[a mean-field microkinetic model on rev-vdW-DF2 (worse than guessing on published processes)] thermal atomic layer deposition of Pt on Pt(111) from PtF6 and HCHO, with PtF6 dosed first, doses: 10 Pa for 2 s then 100 Pa for 10 s, with 5 s purges (remark: this model missed its lab check; by-products leave only because the model's crowding weakens their binding; self-limited growth): net number of Pt atoms deposited per unit area per cycle at 100 °C = 3.2 atoms/nm²